DFT results

According to r²SCAN, SrPbF4 (R-3m) (at the lattice parameters of SrCaF4) has a calculated smallest direct gap of 5.352 eV.